Simulation summary

Calculations on pyrite-type platinum diphosphide (001) in #205 (11.4 Å film) with GGA-PBEsol yield a surface energy σ of 1.7 J/m^2. Calculations on D022 vanadium trialuminide with GGA-PBE yield a density of electronic states g(E) within roughly 0.4 eV on either side of the Fermi level of 0.288 states/eV per atom. Calculations on the (010) surface of TiIrO4 in P21/c (9.2 Å film) with SevenNet-l3i5 (machine-learned potential) yield a surface energy σ of 1.2 J/m^2. Calculations on a 2D slab of Cr2I2ClBr3 with DFT-LDA yield a hole conductivity effective mass (directional harmonic mean) of 6.198 m₀ and a largest on-site spin moment of 3.203 μB. With GGA-PBE, we obtain for thortveitite-type yttrium disilicate (110) (16.1 Å film) an electron affinity of 2.1 eV. With GGA-PBE, we obtain for the (001) face of zirconium titanate (ZrTiO4) in #4 (10.3 Å film) a mean nearest-neighbour distance of 1.973 Å, a separation of the film's two opposite outermost atomic planes of 9.431 Å and a shortest nearest-neighbor distance of 1.861 Å. With MACE-MPA-0 (machine-learned potential), we obtain for AgCu2Al3O6 in #12 a cell volume per atom of 11 Å³ per atom. Calculations on Cs2Na2SiO4 in #2 with MACE-MPA-0 (machine-learned potential) yield an elastic-constant Debye temperature T_D of 194.3 K.